{"compound": "(2,4-dimethylpentadienyl)(ethylcyclopentadienyl)ruthenium adsorbed on 4H-SiC(0001), with one OH on each top Si atom", "system": "adsorbed as the whole molecule, 1.02 per square nanometre", "method": "RPBE-D3//r2SCAN+rVV10", "remark": "not checked against measurements; an idealized termination", "adsorbate binding energy Eb (more negative = stronger binding) [eV]": -0.71}
{"compound": "the gas-phase ion-pair formation e⁻ + BMe2(NEt2) → BMe2⁻ + NEt2⁺ (rearranged) + e⁻", "method": "r2SCAN-D4//ωB97X-D3(BJ)", "remark": "not checked against measurements", "thermodynamic threshold energy at 0 K [eV]": 10.26}
{"compound": "N(CH3)2 adsorbate on the Si termination of HfSi(210) (axis convention b < c < a)", "method": "rev-vdW-DF2", "net QTAIM charge on the adsorbate [e]": -0.49, "adsorption-induced work function change at a coverage of one adsorbate per 1.07 nm² [eV]": -0.21, "highest harmonic wavenumber of the adsorbate [1/cm]": 2992}
{"compound": "reaction MoH2(Cp)* → MoH2* + (Cp)* on Si-terminated Mo3Si(110)", "method": "harmonic transition-state theory on optB88-vdW//rev-vdW-DF2", "remark": "the same calculation in rev-vdW-DF2 missed its lab check on barriers", "log10 of the forward rate constant in s⁻¹ at 200 °C": -10.5, "log10 of the forward rate constant in s⁻¹ at 300 °C": -6.4, "log10 of the forward rate constant in s⁻¹ at 400 °C": -3.5, "log10 of the reverse reaction rate per site in s⁻¹ at unit coverages and 300 °C": 7.5}
{"compound": "gallium(III) nitride", "space_group": "P6_3mc", "system": "copper interstitial at an a-type edge dislocation threading along [0001], Burgers vector 1/3⟨11-20⟩, line along [0001], glide plane (1-100), core structure: 5/7 ring, one defect per 10.4 Å of line", "method": "r2SCAN", "remark": "this method missed its lab check in Si", "defect–dislocation binding energy at EF = EV + 1.14 eV, positive for attraction [eV]": 3.60, "defect–dislocation binding energy at EF = EV + 1.99 eV, positive for attraction [eV]": 4.82}
{"compound": "short-circuited MoSi2(001)/Hf0.5Zr0.5O2(001)/MoSi2(001) capacitor with a ferroelectric Pca2_1 film and Si-terminated electrodes", "system": "8 cation planes thick, ordered alloy, tetragonal MoSi2 strained to fit the film, abrupt single-domain model, polarization counted from cubic fluorite, at the interface that the polarization points away from", "method": "r2SCAN+rVV10", "remark": "not checked against measurements", "distance between the film's outermost cation plane and the first electrode plane [angstrom]": 2.72, "buckling of the interfacial electrode plane [angstrom]": 0.32, "area-normalized Bader charge of the adjacent half-electrode [e/nm²]": 4.67, "avg. Bader charge, outermost film O [e]": -1.50, "signed distance from the film's outermost cation plane to its outermost oxygen atom (outward positive) [angstrom]": 1.74}
{"compound": "aqueous [La(C2O4)(H2O)6]⁺", "system": "dodecahedral, singlet, ligand bound by 2 carboxyl O; ligand, in any protonation state: oxalate", "method": "B3LYP-D4/C-PCM with 12 explicit outer waters", "average La–O(carboxyl) bond length [angstrom]": 2.563, "d_avg(La–OH₂) [angstrom]": 2.641, "no. of H-bonds donated to outer H₂O": 12, "no. of H-bonds accepted from outer H₂O": 5}
{"compound": "H2O2* + Cl* → OOH* + HCl* step on the (111) surface of Rh", "method": "harmonic transition-state theory on RPBE//rev-vdW-DF2", "remark": "a bond is so stretched that an adsorbate may be little more than its pieces; only an estimate, as no saddle converged", "log10 of the reverse reaction rate per site in s⁻¹ at unit coverages and 300 °C": 11.0}
{"compound": "aqueous oxidation of the Ge-H bond of GeH(GeH3)2-H (a cluster model of germanium) by H2O2 with HCl", "system": "3 more explicit waters, c(etchant) = 1 mol/L, etchant preassembled, oxidation in one step", "method": "ωB97M-V/C-PCM//B3LYP-D4", "remark": "this method missed its lab check; the change with temperature is unreliable; B3LYP-D4 and ωB97M-V disagree, so the saddle may be misplaced; ωB97M-V's barriers for Ge and SiGe are far above those from measured etch rates", "lg(k/s⁻¹) per bond from Eyring theory at 80 °C and c(preassociated etchant) = 1 mol/L": -8.3}
{"compound": "clean p(2×2)-reconstructed Si(100) surface with asymmetric (buckled) dimers after uptake of 3.4 Br atoms/nm²", "system": "surface unit cell of 1.18 nm²", "method": "rev-vdW-DF2//r2SCAN+rVV10", "remark": "r2SCAN+rVV10 missed its lab check on level shifts", "change in the vacuum level from the unmodified surface, with potentials aligned deep in the slab [eV]": 0.32}
{"compound": "substitutional Cl on the O site in amorphous In-Zn-O (In:Zn = 2:1)", "system": "mean of the values at the individual sites", "method": "r2SCAN", "remark": "a learned potential made the glass; not checked against measurements", "energy of the oxygen vacancy filling reaction with half a molecule of Cl2 (defect charge +2 unfilled and +1 filled, Fermi level at the conduction band minimum, negative if favoured) [eV]": -1.43}
{"compound": "bare α-quartz SiO2(0001), closed by siloxane bridges", "system": "band of the antisymmetric C-H stretch of CH3 bonded to C (mixed with the C-H stretch of CH2 bonded to C and N; the lower in wavenumber of 2 such; 8 modes per cell) at the reacting site after the step Hf(NEtMe)4 → Hf(NEtMe)3* + NEtMe*, 1.4 nm² supercell", "method": "r2SCAN+rVV10", "remark": "the product may have lower forms", "average length of the bonds undergoing the stretching vibration [angstrom]": 1.093, "Cartesian force constant of the bonded pair projected onto the bond axis [eV/Å²]": 29.7}